Simulation summary

At the PBEsol level, InSc3N4 (space group Imm2) shows an energy of formation of -1.4 eV per atom. According to MS2, CaTiPb2O6 (space group F-43m) (remark: doubtful: it includes the strain energy of another functional's geometry) has an energy of formation of -2.0 eV per atom. According to SevenNet-0 (machine-learned potential), LuPd5Al2 (space group I4/mmm) has an energy of formation of -1.0 eV per atom. At the PBEsol level, Ta4VB6 (space group Cmmm) shows an energy of formation of -0.8 eV per atom. At the vdW-DF-cx level, Co3Sb (space group Pm-3m) shows an energy of formation of 0.1 eV per atom. At the OFR2 level, NbCoGa (space group P-62m) (remark: doubtful: it includes the strain energy of another functional's geometry) shows an energy of formation of -0.3 eV per atom. At the r²SCAN level, BaSrS2O8 (space group P-3m1) shows an energy of formation of -2.4 eV per atom. At the LDA level, TiV3W8 (space group P-4m2) (remark: doubtful: it includes the strain energy of another functional's geometry) shows an energy of formation of 0.4 eV per atom. According to AM05, NiIn2AlO6 (space group R3) (remark: doubtful: it includes the strain energy of another functional's geometry) has an energy of formation of -1.6 eV per atom. At the PET-MAD-S 1.6 (machine-learned potential) level, K2BaCd2S4 (space group C2/m) shows an energy of formation of -1.4 eV per atom. At the SevenNet-l3i5 (machine-learned potential) level, Sc6Zn6SnPb2 (space group C2/m) shows an energy of formation of -0.4 eV per atom. At the PBEsol level, Ag3P (space group Pm-3m) shows an energy of formation of 0.3 eV per atom. According to PBEsol, YAuAg (space group I4mm) has an energy of formation of -0.6 eV per atom. At the r²SCAN level, Mn3NiAl4 (space group Fmmm) shows an energy of formation of -0.4 eV per atom. According to r²SCAN, Mg2YWO6 (space group R3) has an energy of formation of -2.9 eV per atom. At the r²SCAN level, Hf5SSe9 (space group P3m1) (remark: doubtful: it includes the strain energy of another functional's geometry) shows an energy of formation of -1.6 eV per atom.